Computed values

harmonic transition-state theory on r2SCAN+rVV10//rev-vdW-DF2 run on dissociation of adsorbed SiH2 into adsorbed SiH and H on the Co/Si-terminated CoSi2(110) surface (remark: the same calculation in rev-vdW-DF2 missed its lab check on barriers; the saddle has no imaginary mode on a rigid slab) finished: log10 of the forward rate coefficient in s⁻¹ at 200 °C = 13.0, log10 of the forward rate coefficient in s⁻¹ at 300 °C = 13.1, log10 of the forward rate coefficient in s⁻¹ at 400 °C = 13.1, log10 of the reverse rate constant in s⁻¹ at 300 °C, per site at unit coverages = 8.3
harmonic transition-state theory on optB88-vdW//rev-vdW-DF2 run on dissociation of adsorbed NiCl2 into adsorbed NiCl and adsorbed Cl on Ni-terminated δ-Ni2Si(100), axes ordered b < a < c, at a N(CH3)2 precoverage of 3.8 nm⁻², periodic surface cell of 1.05 square nanometres (remark: the same calculation in rev-vdW-DF2 missed its lab check on clean surfaces' barriers; the surface itself rearranges; the layer rearranges into a higher form than its reference, and a lower one may exist) finished: log10 of the forward rate coefficient in s⁻¹ at 200 °C = 12.0, log10 of the forward rate coefficient in s⁻¹ at 300 °C = 12.2, log10 of the forward rate coefficient in s⁻¹ at 400 °C = 12.3, base-10 logarithm of the reaction probability per incident gas molecule at 300 °C, if not blocked by the layer = 0.0
harmonic transition-state theory on rev-vdW-DF2 run on the reaction CH3F* → CH3* + F* on Al-terminated NiAl(100) (remark: this method missed its lab check on barriers; a structure isn't fully relaxed; the program warned about an electronic state) finished: log10 of the forward rate coefficient in s⁻¹ at 200 °C = 11.2, log10 of the forward rate coefficient in s⁻¹ at 300 °C = 11.6, log10 of the forward rate coefficient in s⁻¹ at 400 °C = 11.9, log10 of the reverse rate constant in s⁻¹ at 300 °C, per site at unit coverages = -16.3, base-10 logarithm of the reactive sticking coefficient at 300 °C = -0.4
harmonic transition-state theory on optB88-vdW//rev-vdW-DF2 run on the reaction Ru(acac)3* → Ru(acac)2* + acac* on Ru(10-15) precovered with 8.9 H per nm², 1.69 nm² cell, acac: acetylacetonate (remark: the same calculation in rev-vdW-DF2 missed its lab check on clean surfaces' barriers; may be too fast, as any rise to the separated fragments isn't counted) finished: log10 of the forward rate coefficient in s⁻¹ at 200 °C = 9.9, log10 of the forward rate coefficient in s⁻¹ at 300 °C = 10.4, log10 of the forward rate coefficient in s⁻¹ at 400 °C = 10.9, base-10 logarithm of the reaction probability per incident gas molecule at 300 °C, if not blocked by the layer = 0.0